{"compound": "TiKHF6", "space_group": "P1, no. 1", "method": "r2SCAN", "Eg (r2SCAN, no SOC) [eV]": 5.45}
{"compound": "C12H12N2O2S", "space_group": "P-1, no. 2", "method": "r2SCAN", "Eg (r2SCAN, no SOC) [eV]": 2.13}
{"compound": "V2Ta2SrO11", "space_group": "Cm, no. 8", "method": "r2SCAN", "Eg (r2SCAN, no SOC) [eV]": 3.17}
{"compound": "C10H10N5O6V", "space_group": "P-1, no. 2", "method": "r2SCAN", "Eg (r2SCAN, no SOC) [eV]": 2.79}
{"compound": "Rb2Cr2O7", "space_group": "C2/c", "method": "r2SCAN", "Eg (r2SCAN, no SOC) [eV]": 3.11}
{"compound": "Ca6Sn2NH", "space_group": "Fm-3m", "method": "r2SCAN", "Eg (r2SCAN, no SOC) [eV]": 0.72}
{"compound": "Tl3IF2", "space_group": "P2_1/m, no. 11", "method": "r2SCAN", "Eg (r2SCAN, no SOC) [eV]": 2.82}
{"compound": "TiZr2Ba3O9", "space_group": "P-3m1, no. 164", "method": "r2SCAN", "Eg (r2SCAN, no SOC) [eV]": 3.00}
{"compound": "ordered CsIn0.5Al0.5Se2", "space_group": "C2, no. 5", "method": "r2SCAN", "Eg (r2SCAN, no SOC) [eV]": 2.83}
{"compound": "HgCu2SiSe2S2", "space_group": "C2, no. 5", "method": "r2SCAN", "Eg (r2SCAN, no SOC) [eV]": 0.44}
{"compound": "BiCaO3", "space_group": "R3, no. 146", "method": "r2SCAN", "Eg (r2SCAN, no SOC) [eV]": 2.26}
{"compound": "C14H8Br6", "space_group": "P-1, no. 2", "method": "r2SCAN", "Eg (r2SCAN, no SOC) [eV]": 2.57}
{"compound": "KRb2H3", "space_group": "Immm, no. 71", "method": "r2SCAN", "Eg (r2SCAN, no SOC) [eV]": 3.45}
{"compound": "Ag2NO3Cl", "space_group": "Pnma, no. 62", "method": "r2SCAN", "Eg (r2SCAN, no SOC) [eV]": 2.11}
{"compound": "ZnRuBaH6", "space_group": "P312, no. 149", "method": "r2SCAN", "Eg (r2SCAN, no SOC) [eV]": 1.17}
{"compound": "ordered Na0.5Li0.5BaCl3", "space_group": "P2_1/c, no. 14", "method": "r2SCAN", "Eg (r2SCAN, no SOC) [eV]": 6.40}
{"compound": "Ba2Zn2(PO4)2(TeO3)", "space_group": "P21/c", "method": "r2SCAN", "Eg (r2SCAN, no SOC) [eV]": 4.66}
{"compound": "K2Pt(PO4)2", "space_group": "P-3", "method": "r2SCAN", "Eg (r2SCAN, no SOC) [eV]": 2.75}
{"compound": "C13H17N3O", "space_group": "P21", "method": "r2SCAN", "Eg (r2SCAN, no SOC) [eV]": 3.73}
{"compound": "wurtzite carborundum", "experiment": "band gap 3.3 eV (2H, indirect)", "method": "r2SCAN", "Eg (r2SCAN, no SOC) [eV]": 2.65}
{"compound": "Cs6HI3Cl2", "space_group": "C2/m", "method": "r2SCAN", "Eg (r2SCAN, no SOC) [eV]": 3.73}
{"compound": "Rh3PtLi3O8", "space_group": "R-3m, no. 166", "method": "r2SCAN", "Eg (r2SCAN, no SOC) [eV]": 1.79}
{"compound": "calcium nitride fluoride", "space_group": "R-3m, no. 166", "method": "r2SCAN", "Eg (r2SCAN, no SOC) [eV]": 2.47}
{"compound": "Li2PdS2O8", "space_group": "P-1, no. 2", "method": "r2SCAN", "Eg (r2SCAN, no SOC) [eV]": 1.95}
{"compound": "YCs2F5", "space_group": "P4/mmm, no. 123", "method": "r2SCAN", "Eg (r2SCAN, no SOC) [eV]": 7.11}
{"compound": "AcCN2F", "space_group": "P2_1/m, no. 11", "method": "r2SCAN", "Eg (r2SCAN, no SOC) [eV]": 3.95}
{"compound": "SnInCuSe4", "space_group": "I-4, no. 82", "experiment": "SnInCuSe4 (tetragonal): band gap 0.71 eV", "method": "r2SCAN", "Eg (r2SCAN, no SOC) [eV]": 0.63}
{"compound": "Ba7B4S13", "space_group": "C2/c, no. 15", "method": "r2SCAN", "Eg (r2SCAN, no SOC) [eV]": 2.75}
{"compound": "AcIF2", "space_group": "P-3m1, no. 164", "method": "r2SCAN", "Eg (r2SCAN, no SOC) [eV]": 4.86}
{"compound": "InTaTeO5(TeO3)", "space_group": "Pca21", "method": "r2SCAN", "Eg (r2SCAN, no SOC) [eV]": 2.92}
{"compound": "ZnIn2Se2S2", "space_group": "P1", "method": "r2SCAN", "Eg (r2SCAN, no SOC) [eV]": 1.70}
{"compound": "TiCuNaO3", "space_group": "Pnma, no. 62", "method": "r2SCAN", "Eg (r2SCAN, no SOC) [eV]": 1.75}